Simulation summary

1. Sr2InPO6 [Fm-3m, No. 225]: DFT (r2SCAN) electron effective mass 0.28 mₑ